Simulation summary

r2SCAN+D3(BJ) predicts that SnTe2 (space group R-3m) (on the lattice of ZrTe2) has an average nearest-neighbor distance of 2.922 Å and an average of the 6 shortest interatomic distances from the Sn site of 2.923 Å. r2SCAN meta-GGA predicts that Mo5W3 (space group P4/mmm) (on the lattice of Ta5W3) has an average nearest-neighbor distance of 2.809 Å and an avg. 1NN shell distance (Mo site) of 2.975 Å. r2SCAN meta-GGA gives RuAl2 (space group I4/mmm) (-2.25% uniaxial strain along [110], other dimensions held) an average nearest-neighbor distance of 2.542 Å, a minimum first-shell distance around Ru of 2.542 Å and a longest Ru–X distance (X = first-shell neighbor) of 3.088 Å. r2SCAN meta-GGA predicts that CsAg2TlCl4 (space group P2/m) (on the lattice of CsK2TlCl4) has an average nearest-neighbor distance of 2.661 Å and an average of the 6 shortest interatomic distances from the Ag site of 3.120 Å. rev-vdW-DF2 gives Se (space group P3121) (+0.75% shear strain between [11-20] and [0001]) (remark: doubtful) an average nearest-neighbor distance of 2.458 Å, a minimum first-shell distance around Se of 2.458 Å and a longest Se–X distance (X = first-shell neighbor) of 2.459 Å. r2SCAN meta-GGA gives Ti4Al3 (space group P6/mmm) (+3% shear strain between [1-100] and [0001]) an average nearest-neighbor distance of 2.564 Å, a minimum first-shell distance around Al of 2.574 Å and a longest Al–X distance (X = first-shell neighbor) of 2.920 Å. HSE06 hybrid DFT predicts that NaMnCl3 (space group R-3) (+3% biaxial strain in the (11-20) plane, other dimensions held) has an average nearest-neighbor distance of 2.607 Å, a minimum first-shell distance around Cl of 2.544 Å and a longest Cl–X distance (X = first-shell neighbor) of 3.055 Å. HSE06 hybrid DFT gives NaIn3P2Te2 (space group P-4m2) (-3% biaxial strain in the (001) plane, other dimensions held) an average nearest-neighbor distance of 2.642 Å, a minimum first-shell distance around Te of 2.737 Å and a longest Te–X distance (X = first-shell neighbor) of 2.963 Å. HSE06 hybrid DFT predicts that Ba2ZrTiN4 (space group P4mm) (+2.4% biaxial strain in the (001) plane, other dimensions held) has an average nearest-neighbor distance of 2.209 Å, a minimum first-shell distance around Ba of 2.858 Å and a longest Ba–X distance (X = first-shell neighbor) of 3.523 Å. HSE06 hybrid DFT predicts that AgZnVO4 (space group I-4) (+1.6% biaxial strain in the (100) plane, other dimensions held) has an average nearest-neighbor distance of 1.846 Å, a minimum first-shell distance around Ag of 2.434 Å and a longest Ag–X distance (X = first-shell neighbor) of 2.441 Å. HSE06 hybrid DFT predicts that CsKIn2O2 (space group Cm) (+2.4% shear strain between [001] and [010]) has an average nearest-neighbor distance of 2.426 Å, a minimum first-shell distance around In of 2.184 Å and a longest In–X distance (X = first-shell neighbor) of 2.314 Å. HSE06 hybrid DFT gives Rb2Pt (space group Fm-3m) (on the lattice of K2Pt) an average nearest-neighbor distance of 3.322 Å and an average of the 4 shortest interatomic distances from the Rb site of 3.322 Å. r2SCAN meta-GGA predicts that Co2AlGe2 (space group P-3m1) (on the lattice of Co2AlSi2) has an average nearest-neighbor distance of 2.295 Å and an average of the 11 shortest interatomic distances from the Ge site of 2.548 Å. rVV10 gives AlSbSe3 (space group C2/m) (on the lattice of AlAsSe3) an average nearest-neighbor distance of 2.524 Å and an average of the 3 shortest interatomic distances from the Sb site of 2.639 Å. DFT (PBEsol) gives AuAsO2 (space group P2_1/m) (+1.6% biaxial strain in the (001) plane, other dimensions held) an average nearest-neighbor distance of 1.917 Å, a minimum first-shell distance around Au of 2.045 Å and a longest Au–X distance (X = first-shell neighbor) of 2.060 Å. r2SCAN meta-GGA predicts that SrMgPdGe2 (space group I-4m2) (+4.5% shear strain between [100] and [001]) has an average nearest-neighbor distance of 2.703 Å, a minimum first-shell distance around Ge of 2.510 Å and a longest Ge–X distance (X = first-shell neighbor) of 2.696 Å. DFT (PBEsol) gives WC-type NbN (space group P-6m2) (-3% biaxial strain in the (10-10) plane, other dimensions held) an average nearest-neighbor distance of 2.164 Å, a minimum first-shell distance around Nb of 2.164 Å and a longest Nb–X distance (X = first-shell neighbor) of 2.179 Å. r2SCAN meta-GGA gives Au3TaSe2Te2 (space group Cmm2) (on the lattice of Ag3TaSe2Te2) an average nearest-neighbor distance of 2.604 Å and an average of the 4 shortest interatomic distances from the Au site of 2.705 Å. r2SCAN meta-GGA predicts that Re3SnGe2 (space group P6/mmm) (on the lattice of Mn3SnGe2) has an average nearest-neighbor distance of 2.541 Å and an average of the 10 shortest interatomic distances from the Re site of 2.593 Å. r2SCAN meta-GGA predicts that RaAuSeF (space group P4/nmm) (on the lattice of RaAuSF) has an average nearest-neighbor distance of 2.718 Å and an average of the 4 shortest interatomic distances from the Se site of 2.747 Å. r2SCAN meta-GGA gives Sr2Ta2O7 (space group C2/m) (on the lattice of Ca2Ta2O7) an average nearest-neighbor distance of 1.929 Å and an average of the 6 shortest interatomic distances from the Sr site of 2.383 Å. r2SCAN meta-GGA predicts that Ge2Sn4Se5Te (space group P3m1) (-1.5% biaxial strain in the (11-20) plane, other dimensions held) has an average nearest-neighbor distance of 2.796 Å, a minimum first-shell distance around Ge of 2.693 Å and a longest Ge–X distance (X = first-shell neighbor) of 3.079 Å. r2SCAN meta-GGA gives YAuZnIn (space group F-43m) (on the lattice of ScAuZnIn) an average nearest-neighbor distance of 2.887 Å and an average of the 8 shortest interatomic distances from the Y site of 2.887 Å. r2SCAN meta-GGA predicts that Hf2TiGeO8 (space group Cmmm) (on the lattice of Hf2SnGeO8) has an average nearest-neighbor distance of 1.974 Å and an average of the 6 shortest interatomic distances from the Ti site of 2.011 Å.